{"compound": "L12 Fe₃Ge", "method": "r2SCAN+SOC", "magnetic moment [μB/atom]": 1.96, "measured": "saturation moment per atom 1.65 μB (cubic)"}
{"compound": "MgFeIrSn", "space_group": "F-43m", "method": "PBEsol", "magnetic moment [μB/atom]": 0.06}
{"compound": "CrAl4", "space_group": "I4/m", "system": "spins alternating (110) planes", "method": "PBEsol", "remark": "doubtful: differences from other cells or methods may come from unequal k-meshes, smearings or other settings", "magnetic moment [μB/atom]": 0.09}
{"compound": "C₁₂H₁₀CuN₁₂", "space_group": "#2", "method": "PBE0-1/3", "magnetic moment [μB/atom]": 0.03}
{"compound": "cubic double perovskite Sr₂CrTaO₆", "system": "ferromagnetically ordered", "method": "HLE17", "magnetic moment [μB/atom]": 0.30}
{"compound": "Mo₂VSe₂Te₄", "space_group": "#156", "method": "rev-vdW-DF2", "magnetic moment [μB/atom]": 0.09}
{"compound": "Cu2CoPbSe4", "space_group": "I-42m", "method": "HSEsol", "magnetic moment [μB/atom]": 0.34}
{"compound": "infinite-layer LaNiO₂", "system": "under an applied pressure of 10 GPa", "method": "vdW-DF-cx", "magnetic moment [μB/atom]": 0.00}